Computed values

LuAuSn [F-43m] by PET-OMAD-S (machine-learned potential) => bulk modulus 91 GPa
TiTa<sub>2</sub>NbN<sub>4</sub> [I-4m2] by GGA-PBEsol => density of electronic states g(E) within roughly 0.2 eV on either side of the Fermi level 0.443 states/eV per atom
gallium phosphide (GaP), +1% biaxial strain in the (001) plane, other dimensions held by r²SCAN => hole eff. mass (directional harmonic avg.) 0.221 m_e, strain energy 2.550 meV/atom, mean in-plane normal stress in the tension-positive convention 1.963 GPa; vs experiment: unstrained GaP (F-43m): hole mass 0.6 m_e (single value)
PtS [P42/mmc] by GW (G₀W₀@PBE) => calculated bandgap 1.11 eV; vs experiment: band gap 0.64 eV (tetragonal, B17, polycrystal, thermal gap, p-type)
Zr<sub>4</sub>C<sub>3</sub>N [Pm-3m] by GGA-PBE (remark: doubtful: it includes the strain energy of another functional's geometry) => heat of formation -1.26 eV per atom
α-tin [Fd-3m], +4.5% biaxial strain in the (001) plane, other dimensions held by GGA-PBEsol => density of electronic states g(E) within roughly 0.2 eV on either side of the Fermi level 0.124 states/eV per atom, strain energy 33.88 meV/atom, mean in-plane normal stress in the tension-positive convention 3.329 GPa
rock-salt BaS [Fm-3m], at 6 GPa by WC => calculated bandgap 1.84 eV; vs experiment: BaS (Fm-3m) at ambient pressure: band gap 3.78 eV
silver (Ag) by r²SCAN => λ<sub>e</sub>-ph 0.140, electron MFP at 300 K 49.40 nm; vs experiment: electron–phonon coupling constant 0.1 (empirical, from tunnelling, Tc and specific heat)
HgZnSSe [R3m] by PET-OMAD-S (machine-learned potential) => lowest ω<sub>opt</sub>(Γ) (< 0 if imaginary) 34.00 1/cm
RbLuSe2 [R-3m] by HSE06@PBE => calculated minimum direct band gap 3.575 eV
Hf<sub>2</sub>TiCN<sub>2</sub> [P3m1] by GGA-PBEsol => density of electronic states g(E) within roughly 0.2 eV on either side of the Fermi level 0.299 states/eV per atom, VRH shear modulus G 182.1 GPa, aggregate Young's modulus Y (VRH) 444.5 GPa, second-order elastic constant C<sub>11</sub> 496.6 GPa, second-order elastic constant C<sub>12</sub> 131.6 GPa, second-order elastic constant C<sub>13</sub> 162.8 GPa
VWSi<sub>4</sub> [P4/mmm] by GGA-PBEsol => lowest ω<sub>opt</sub>(Γ) (< 0 if imaginary) 194.2 1/cm, phonon contribution to the basal-plane electrical resistivity at 300 K 12.72 μΩ cm, c-axis resistivity due to electron-phonon scattering at 300 K 26.97 μΩ cm, λ<sub>e</sub>-ph 0.171, electron MFP at 300 K 12.78 nm